Formula & Symmetry & System & Method & Remark & Result \\
\hline
GeSi$_{3}$ & P-4m2 & Ca replacing Si, an ordered alloy, on the 2g site with 2 Si + 2 Ge neighbours at a mean 2.38 Å, in the growth that favours it most, with chemical potentials relative to the elements of -1.65 eV for Ca and 0 eV for Si & r2SCAN with HSE06 band edges & not converged with the cell's size; not checked against measurements & formation energy with Fermi level at valence band top (charge -1) 4.84 eV; formation energy with Fermi level at valence band top (charge -2) 5.67 eV \\
one Zn atom on free-standing graphene with a six-atom hole (one ring) whose 6 rim atoms each carry one F & - & - & RPBE on r2SCAN+rVV10 geometries & the same calculation in r2SCAN+rVV10 missed its lab check & energy relative to the free atom (at the transition state for passing through) 4.24 eV; energy relative to an adatom on the pristine sheet (at the transition state for passing through) 4.14 eV \\
N_O defect in a-In-Ga-Zn-O with a cation ratio of In:Ga:Zn = 4:2:3 & - & at an O site originally bonded to Zn at 1.90 Å, In at 2.05 Å, In at 2.19 Å, Fermi level at the conduction band minimum, against ½N2 and ½O2 & DD-PBE0 & a learned potential made the glass; not checked against measurements, and a related check on crystals missed; a single hole may be bound too weakly; one site in one model; may include the glass's own relaxation & formation energy (charge 0) 4.57 eV \\
a-SiO$_{2}$/a-InGaZnO$_{4}$ interface with a nearby oxygen vacancy & - & 1.2 Å into the amorphous InGaZnO4 from interface 2 & TASK & one site in one model; a metastable level in HSE06; the glass itself may hold the carrier; an unsure charge correction; the same calculation in HSE06 missed its lab check & transition level above valence band of amorphous InGaZnO4 (0/-1) 2.33 eV; transition level above valence band of amorphous InGaZnO4 (-1/-2) 1.77 eV \\
NH/hydroxylated α-Al$_{2}$O$_{3}$(0001), bridging OH density 15.3 nm⁻² & - & coverage 0.73 per nm², intact & ωB97M-V//r2SCAN+rVV10 & not checked against measurements; at best metastable, as a reacted form is lower in r2SCAN+rVV10 & adsorption energy (negative if bound) -0.54 eV \\
Co(CO)$_{3}$(NO)_ads on cobalt (0001) & - & - & rev-vdW-DF2 & a ligand is bound by another atom than usual; some starts fell apart, so it may be short-lived & zero-point energy change on adsorption -0.06 eV; net Bader charge on the adsorbate -1.58 e; work function change on adsorption (one adsorbate per 0.85 nm²) 0.47 eV; highest harmonic wavenumber of the adsorbate 2046 cm-1 \\
gas-phase reaction [SnCl4]2 → 2 SnCl4 & - & - & r2SCAN-D4//PBE0-D3(BJ) & the dimer is a loose pair & dissociation enthalpy at 298 K 11.5 kJ/mol \\
layer of adsorbed NH$_{2}$ on silicon-terminated NbSi$_{2}$ (10-12) & - & 1.53 nm² cell & rev-vdW-DF2 & not checked against measurements & mean formation energy per adsorbate (0.7 per nm², against NH3(g) and H2(g)) -1.27 eV; mean formation energy per adsorbate (2.0 per nm², against NH3(g) and H2(g)) -1.23 eV; mean formation energy per adsorbate (3.9 per nm², against NH3(g) and H2(g)) -1.07 eV; mean formation energy per adsorbate (5.9 per nm², against NH3(g) and H2(g)) -0.89 eV \\
Ir & Fm-3m & H interstitial at the 60° 1/2⟨110⟩ dislocation, Burgers vector 1/2⟨110⟩, line along ⟨110⟩, glide plane (111), one defect per 8.1 Å of line & r2SCAN on PBEsol geometries & this method missed its lab check in other metals & binding energy to the dislocation (positive if they attract) 0.63 eV \\
amorphous InGaZnO4 (cooled at 3 K/ps) & - & O atom (bonded to 2 Ga; to 2 Ga and 1 Zn without the defect; 1.49 Å from the defect) at interstitial H (charge +1; as a hydroxyl; nearest metals Ga at 2.5 Å, Ga at 2.6 Å, In at 2.6 Å, In at 2.7 Å and In at 2.7 Å) & LAK on r2SCAN geometries & such values missed their lab check; a learned potential made the glass; the sign means little, as η is near 1 & quadrupole coupling C_Q of ¹⁷O 3.26 MHz \\
AlN(0001) with a mixed 3:1 NH$_{2}$:NH$_{3}$ termination, one group on every top Al atom & - & reaction N-H* + Ru(EtCp)(dmpd) → N-Ru(dmpd)* + EtCpH (Ru(EtCp)(dmpd) = (2,4-dimethylpentadienyl)(ethylcyclopentadienyl)ruthenium), 1.00 nm² cell, gas at 10 Pa & transition-state theory on HSE06-D3(BJ)//r2SCAN+rVV10 & r2SCAN+rVV10 missed its lab check on sticking probabilities; crowded by its periodic images; the polar slab has an unscreened field; with estimated vibrations & log10 of the rate constant of the reaction from the adsorbed state in s⁻¹ (250 °C) -22.9 \\
lutetium vacancy on the lutetium-terminated (010) face of LuSi in the CrB structure & - & ideal cut, lowest-energy termination & r2SCAN & not checked against measurements; uses lower magnetic states in which it wasn't relaxed; this ideal face wouldn't be stable in equilibrium & Vineyard attempt frequency (along [001]) 20 THz; magnitude of the saddle's imaginary frequency (along [001]) 1.7 THz \\